Relaxed structures from a DFT study of interstitial Ru inside the layer in free-standing monolayer 2H-MoS2

They can include metastable forms and reference structures, such as a clean host or a free molecule. Learned potentials proposed many of the starting structures, and made any amorphous part.

A slab (Mo36RuS72, charge -1, net moment 1 μB), relaxed in rev-vdW-DF2:
109
Lattice="19.0201 0 0 -9.5101 16.4719 0 0 0 19" pbc="T T F"
S -7.588 15.362 7.509
S 4.768 4.571 7.845
S 3.165 7.33 7.824
S 6.361 7.308 7.834
S 1.568 10.075 7.833
S 4.744 10.065 7.822
S 7.935 10.057 7.842
S -6.286 12.74 7.815
S -3.144 12.796 7.836
S -4.666 15.546 7.815
S 6.364 1.836 7.859
S 9.557 1.835 7.915
S 3.132 1.879 7.868
S 11.143 4.548 7.942
S 1.559 4.596 7.912
S 7.961 4.564 7.873
S -3.179 7.313 7.918
S -0.017 7.338 7.874
S 9.538 7.294 7.872
S 12.7 7.277 7.915
S -4.745 10.04 7.865
S 11.103 10.043 7.857
S -1.592 10.065 7.855
S -0.003 12.818 7.855
S 3.146 12.818 7.872
S 6.309 12.824 7.909
S 9.449 12.82 7.865
S -1.557 15.561 7.865
S 1.587 15.569 7.917
S 12.757 1.831 8.02
S 14.303 4.508 8.021
S -1.599 4.607 7.973
S 4.721 15.554 7.971
S -0.058 1.928 8.059
S 7.813 15.56 8.058
S 15.944 1.776 8.201
Ru -9.191 16.289 8.959
Mo -7.876 13.709 9.321
Mo -6.3 16.437 9.322
Mo 4.764 2.742 9.416
Mo 7.936 2.743 9.448
Mo 3.194 5.524 9.409
Mo 6.354 5.487 9.414
Mo 4.76 8.233 9.387
Mo 7.935 8.226 9.412
Mo 11.102 8.227 9.447
Mo 1.589 8.26 9.408
Mo 6.323 10.944 9.407
Mo -6.327 10.963 9.42
Mo -3.168 10.986 9.425
Mo -0.009 10.986 9.417
Mo 3.151 10.966 9.407
Mo 9.517 10.975 9.413
Mo -4.728 13.711 9.387
Mo -1.588 13.722 9.424
Mo -3.147 16.47 9.421
Mo 11.111 2.735 9.527
Mo 1.598 2.816 9.526
Mo -3.164 5.546 9.546
Mo 9.524 5.482 9.462
Mo 12.697 5.482 9.527
Mo -0.004 5.574 9.5
Mo -4.756 8.25 9.468
Mo -1.585 8.27 9.453
Mo 1.555 13.71 9.451
Mo 4.681 13.688 9.497
Mo 7.871 13.68 9.523
Mo 3.126 16.439 9.545
Mo -0.013 16.466 9.468
Mo 14.306 2.722 9.643
Mo -1.536 2.985 9.731
Mo 6.158 16.31 9.729
Mo 18.181 0.485 10.698
S -6.336 12.822 10.944
S -4.762 15.547 10.945
S -7.958 15.576 10.877
S 3.197 1.781 10.97
S 6.334 1.827 10.995
S 9.484 1.82 11.047
S 4.768 4.577 10.976
S 7.917 4.578 11.007
S 1.658 4.701 11.025
S 6.34 7.322 10.968
S 9.503 7.327 11.007
S 12.676 7.348 11.047
S 0.029 7.414 11.025
S 3.19 7.35 10.967
S 4.741 10.035 10.966
S -4.754 10.095 11.01
S -1.585 10.1 11.004
S 1.579 10.07 10.981
S 7.93 10.054 10.974
S 11.095 10.073 10.993
S 3.104 12.74 11.024
S 6.268 12.686 11.022
S -3.177 12.816 10.987
S -0.029 12.795 11.004
S 9.564 12.812 10.968
S -1.609 15.541 11.011
S 12.653 1.803 11.137
S 11.082 4.583 11.071
S 14.274 4.612 11.137
S -3.172 7.41 11.058
S 1.508 15.514 11.057
S 15.929 1.784 11.237
S -1.576 4.835 11.193
S 4.535 15.419 11.191
S 0.104 2.418 11.491
S 7.469 15.172 11.489
